DFT results

Crystal & Symmetry & System & Functional & Remark & DOS within ~0.4 eV of EF [states/eV per atom] \\
\hline
anti-CdI2-type Ta2C & - & S_C defect, sublattice concentration 1/9 & PBEsol & - & 0.336 \\
Sr4Pt3Ga & Pmm2 & - & BLYP & - & 0.432 \\
β-MoGe2 & I4/mmm & vanadium-for-molybdenum substitution, sublattice concentration 1/9 & HSE06 & - & 0.198 \\
La3NiCu3 & P-1 & Ag_Cu defect (next to 2 Cu), sublattice concentration 1/12 & HSE06 & - & 0.570 \\
PtAu5Ag4 & P4/mmm & - & OFR2 & doubtful & 0.373 \\
Sc8Co3Au3Cu2 & I4/mmm & - & r2SCAN & - & 0.661 \\
Nb2WTiSi4 & Pmm2 & - & PBEsol & - & 0.522 \\
Sc3In2Al & P4/mmm & Ge_In defect, sublattice concentration 1/8 & r2SCAN & - & 0.769 \\
FeGa5 & I4/mcm & In_Ga defect (2-fold site), sublattice concentration 1/20 & PBEsol & - & 0.618 \\
Nb2Cr3Si & P63/mmc & neutral Cr_Nb defect, 36-atom supercell & HSE06 & - & 0.354 \\
Ti2Ge & I4/mcm & - & rMS-RPBEl & - & 0.634 \\
La3Ni3Ge2 & Cmcm & - & r2SCAN & - & 0.754 \\
hexagonal RhB & - & neutral V_Rh defect, 32-atom supercell & LDA & - & 0.189 \\
Si2GeSn & Imm2 & neutral Si vacancy (next to 1 Ge, 1 Si and 2 Sn), 32-atom cell & HSE06 & - & 0.120 \\
Y7TaIr6Au2 & I4mm & small pair separation & MS-PBEl & - & 0.559 \\
La8Ir3Te4Se & R-3m & neutral Ir-on-Te antisite (site 2 of 2), 32-atom cell & PBEsol & - & 0.725 \\